First-principles data

| compound | space group | system | experiment | theory | remark | result |
|---|---|---|---|---|---|---|
| Ta$_{3}$Ag$_{2}$ | - | slab model of the (110) surface, ≈7-Å-thick layer | - | HSE | - | computed E$_{gap}$ 0.00 eV |
| LiOsF6 | R-3 | (10-10) surface, 4.6 Å film | - | PBEsol+SOC | - | largest atomic spin magnetic moment 1.999 μ_B; maximum absolute local orbital moment 0.162 μ_B |
| K$_{4}$AuCuAs$_{2}$ | No. 12 | Sr on the K site (Sr$_\text{K}$), substituted fraction x = 1/16 | - | r²SCAN | doubtful | total magnetization of the cell 0.250 μ_B; largest atomic spin magnetic moment 0.017 μ_B |
| MnP-type NiSi (001) surface | - | 11.0 Å thick | - | LDA | doubtful: it includes the strain energy of another functional's geometry | surface energy 2.27 J m⁻² |
| TaSn$_{3}$S$_{4}$Se$_{4}$ | No. 10 | neutral S vacancy defect (Vac$_\text{S}$) (next to 3 Sn), periodic cell with 24 atoms | - | HSE06+D3(BJ) | - | D(E) averaged from about 0.4 eV below to about 0.4 eV above E$_{F}$ 0.223 states/eV per atom |
| LaVO$_{3}$ | No. 167 | - | LaVO3 (phase not stated): ordered moment = 1.31 μB (for V, 4.2 K) | WC | not the ground state | D(E) averaged from about 0.4 eV below to about 0.4 eV above E$_{F}$ 0.470 states/eV per atom; spin polarization near the Fermi level 91.29 %; largest atomic spin magnetic moment 1.709 μ_B |
| PbSn3S4 | Pm | neutral S vacancy (site 2 of 4), 32-atom cell, from the pure elements | - | r2SCAN+rVV10 | - | defect formation enthalpy ΔH$_{f}$ 2.36 eV |
| MnAu$_{5}$Cu | No. 123 | neutral antisite Cu on the Au sublattice (Cu$_\text{Au}$) (11-fold site), periodic cell with 28 atoms | - | GGA-PBEsol | - | mean radial shift ⟨Δr⟩ of the defect's first neighbours (negative if inward) -0.046 Å; largest displacement magnitude among host-lattice atoms 0.081 Å |
| Ta4GeSi | P4/mcc | (101) surface, 5.9 Å film | - | BEEF-vdW | doubtful: it includes the strain energy of another functional's geometry | surface energy 2.50 J m⁻² |
| Co$_{2}$Zr$_{3}$Si$_{4}$ | No. 12 | Hf on the Zr site (Hf$_\text{Zr}$) (8-fold site), with 16.7% hafnium | - | r2SCAN+rVV10 | - | D(E) averaged from about 0.4 eV below to about 0.4 eV above E$_{F}$ 0.558 states/eV per atom |
| GaAl$_{4}$PSb$_{4}$ (100) surface | No. 44 | 8.5 Å thick | - | WC | - | ionization potential 4.90 eV |
| Au$_{2}$In | No. 139 | Cu on the Au site (Cu$_\text{Au}$), substituted fraction x = 1/18 | - | optPBE-vdW | - | D(E) averaged from about 0.4 eV below to about 0.4 eV above E$_{F}$ 0.327 states/eV per atom |
| CsHg$_{2}$InTe$_{4}$ | No. 23 | neutral Cs vacancy defect (Vac$_\text{Cs}$), relative to the pure elements, supercell of 32 atoms | - | GGA-PBEsol | doubtful | defect formation enthalpy ΔH$_{f}$ 3.70 eV |
| NiCuSn$_{4}$ | No. 123 | In on the Sn site (In$_\text{Sn}$), substituted fraction x = 1/16 | - | HSE | - | energy of substitution -0.27 eV |
| Fe$_{4}$Te$_{3}$SeS$_{4}$ | No. 8 | - | - | GGA-PBEsol | - | D(E) averaged from about 0.4 eV below to about 0.4 eV above E$_{F}$ 0.582 states/eV per atom; excess enthalpy over a mechanical mixture of P2/m FeSeS and P2/m FeTeS 13.80 meV/atom |
| KAuHgS$_{2}$ | No. 2 | neutral interstitial Ar atom (Ar$_\text{i}$), relative to the pure elements, supercell of 30 atoms | - | HSE | doubtful: it includes the strain energy of another functional's geometry | defect formation enthalpy ΔH$_{f}$ 1.80 eV |
| Zr$_{2}$MoN$_{3}$ | No. 12 | - | - | HSE | doubtful: it includes the strain energy of another functional's geometry | formation enthalpy -1.31 eV per atom |
| Mg$_{5}$GaSn | No. 123 | neutral Mg vacancy defect (Vac$_\text{Mg}$) (14-fold site), relative to the pure elements, supercell of 28 atoms | - | rMS-RPBEl | doubtful: it includes the strain energy of another functional's geometry | defect formation enthalpy ΔH$_{f}$ 0.04 eV |
| Pt6Pd5Ga | Immm | (001) surface, 17.5 Å film | - | LDA | - | WF 5.53 eV |
| In$_{3}$NAsSb (010) surface | No. 8 | 4.1 Å thick | - | GGA-PBEsol | - | surface energy 0.40 J m⁻² |
| Sc6SbSe5 | C2/m | Te substituting for Se (site 1 of 3), 1 in 20 | - | LDA | - | D(E) averaged from about 0.4 eV below to about 0.4 eV above E$_{F}$ 0.605 states/eV per atom |
| HfZrWTiTe$_{8}$ | No. 5 | - | - | r2SCAN+rVV10 | - | mean bond length at the Zr site for 6-fold coordination 2.874 Å; mean bond length at the Hf site for 6-fold coordination 2.850 Å |
| Na$_{6}$Np$_{2}$O$_{7}$N | No. 65 | dopants close together | - | GGA-PBEsol | - | shortest N–N distance 2.596 Å |
| Na$_{2}$Li$_{4}$W$_{3}$O$_{12}$ | No. 2 | - | - | MACE-MPA-0 (machine-learned potential) | - | V/N 16.0 Å3/atom |
| InAl$_{4}$As$_{3}$Sb$_{2}$ (100) surface | No. 5 | 18.8 Å thick | - | r²SCAN | doubtful: this method may have relaxed the cell to another structure than the given one | ionization potential 5.03 eV |
| RbNbS$_{3}$ | No. 36 | - | - | optB88-vdW | doubtful: it includes the strain energy of another functional's geometry | formation enthalpy -1.43 eV per atom |
| Ti$_{8}$N$_{4}$O | No. 115 | P on the N site (P$_\text{N}$) (site 2 of 3), substituted fraction x = 1/8 | - | HSE | - | D(E) averaged from about 0.4 eV below to about 0.4 eV above E$_{F}$ 0.432 states/eV per atom |
| stannite Cu$_{2}$CdSnSe$_{4}$ | No. 121 | Rh on the Sn site (Rh$_\text{Sn}$), substituted fraction x = 1/4 | - | r²SCAN | - | energy of substitution 1.43 eV |
| Ba$_{2}$OsHO$_{6}$ | No. 8 | neutral O vacancy defect (Vac$_\text{O}$) (site 4 of 5), relative to the pure elements, supercell of 30 atoms | - | r²SCAN | not the ground state; doubtful | defect formation enthalpy ΔH$_{f}$ 3.25 eV |
| MgTi2O4 | I41/amd | - | - | LDA | - | D(E) averaged from about 0.4 eV below to about 0.4 eV above E$_{F}$ 0.584 states/eV per atom |
| VNi | P4/nmm | (110) surface, 10.4 Å film | - | r²SCAN | - | surface energy 2.53 J m⁻² |
| LaRhIn2 | Cmcm | (001) surface, 11.9 Å film | - | r2SCAN+SOC | - | WF 4.01 eV |